Q: What does r2SCAN meta-GGA give for SiGe (F-43m) with Mn on 3.12% of the Ge sites (7.3×10²⁰ cm⁻³) (ordered alloy, periodic array of neutral dopants, at the undoped r2SCAN lattice, site symmetry -43m) (remark: not checked against measurements)?
A: The average Mn nearest-neighbor distance is 2.412 Å, the displacement of the Mn atom from its ideal lattice site is 0.00 Å, the total magnetization per dopant atom is 3 μ_B and the average bond length of the replaced host atom before doping is 2.402 Å.